Computed values

We ran r2SCAN on Ga2AlB3N2P4 (Cm) (+0.75% biaxial strain parallel to (001)) and found that its lowest Γ-point phonon frequency excluding acoustic modes (imaginary reported as negative) is 102.5 1/cm.

When In2Se (P-3m1) is calculated with vdW-DF3-opt1, the lowest Γ-point phonon frequency excluding acoustic modes (imaginary reported as negative) is 83.52 1/cm.